DFT results

Nb migration by the vacancy mechanism in hcp Co (space group P63/mmc) (path: the lowest for long-range travel, on Co's site, paired with a vacancy of Co) was studied in RPBE (remark: a rival form or path lies close; this method missed its lab check), where its migration barrier at a hydrostatic volume change of -1.5% equals 1.077 eV, its migration barrier at a hydrostatic volume change of +1.5% equals 0.975 eV, its migration barrier at -2% biaxial strain in the (001) plane equals 1.074 eV, its migration barrier at +2% biaxial strain in the (001) plane equals 0.960 eV, its migration barrier at -1% strain under uniaxial stress along [100] in the most favourable orientation equals 0.995 eV and its migration barrier at +1% strain under uniaxial stress along [100] in the most favourable orientation equals 0.987 eV. Within HSE, Cl_O in corundum (alumina) (net charge +1 e) is found to have a distance from Cl to Al (the 2 nearest Al) of 2.12 Å, a stretching force constant between Cl and Al (the 2 nearest Al) of 10.9 eV/Å², a distance from Cl to Al (the 3rd to 4th nearest Al) of 2.25 Å and a stretching force constant between Cl and Al (the 3rd to 4th nearest Al) of 5.7 eV/Å². Within r²SCAN, an O atom (bonded to 3 In and 1 Zn; 3.23 Å from the defect) at interstitial H (charge -1; as H on metal; nearest metals Zn at 1.7 Å, In at 1.9 Å, In at 2.8 Å, Zn at 3.0 Å and Zn at 3.2 Å) in amorphous phase of In-Ga-Zn-O with 3:1:2 cation stoichiometry (remark: such values missed their lab check; a learned potential made the glass; usually not the lowest form at this charge; includes a lasting rearrangement of the glass) is found to have a quadrupole coupling C_Q of ¹⁷O of 1.33 MHz and a field-gradient asymmetry η of 0.76. wurtzite AlN with Ga on 8.33% of the cation sites and Lu on 8.33% of the cation sites (stress-free, one quasi-random Al40Ga4Lu4N48 cell) was studied in DFT-LDA (remark: the same calculation in r2SCAN+rVV10 missed its lab check), where its optical permittivity perpendicular to c equals 4.83 and its optical permittivity along c equals 5.01. Within DFT-LDA, wurtzite Al0.75Sc0.25N alloyed with Mg and Zr at 8.33% and 8.33% of the cation sites, respectively (no applied stress, one SQS realization with cell contents Al28Sc12Zr4Mg4N48) is found to have a static permittivity perpendicular to c (at fixed strain) of 10.11 and a static permittivity along c (at fixed strain) of 15.29. the gas-phase dissociative ionization e⁻ + Ga(NMe3) → Ga + NMe3⁺ + 2 e⁻ was studied in ωB97M-V//ωB97X-D3(BJ) (remark: not checked against measurements), where its thermochemical threshold energy at 0 K equals 8.16 eV. the gas-phase ligand exchange Ir(acac)(CO)2 + AlI3 → IrI(CO)2 + Al(acac)I2 (acac: acetylacetonate) was studied in PW6B95-D3(BJ) on a saddle from the learned potential OrbMol-v2 (remark: not checked against measurements; DFT didn't confirm this saddle), where its transition-state electronic energy relative to the separated reactants (singlet path, step 2 of 2) equals -137.3 kJ/mol. An In atom (neighbours O at 2.04, 2.07, 2.11 and 2.14 Å; nearest metal Ga at 3.26 Å; 2.46 Å from the defect) at an O vacancy (charge +1; the missing O was bonded to 3 In and 1 Ga; nearest metals Ga at 1.9 Å, In at 2.3 Å, In at 2.5 Å, In at 2.8 Å and In at 3.5 Å) in amorphous In-Ga-Zn oxide (In:Ga:Zn = 10:1:1) was studied in LAK on r²SCAN geometries (remark: not checked against measurements; a learned potential made the glass; the isotropic part lacks core polarization; this form is never the stable one in HSE06), where its isotropic ¹¹⁵In hyperfine coupling equals 83.0 MHz, its principal ¹¹⁵In hyperfine value (smallest in size) equals 72.0 MHz, its principal ¹¹⁵In hyperfine value (middle in size) equals 74.0 MHz and its principal ¹¹⁵In hyperfine value (largest in size) equals 103 MHz.